Calculated properties

When Ca5N in P-3m1, No. 164 is calculated with phonons alone in PBEsol, at 300 K, the electron λ_mfp(300 K) is 17.2 nm.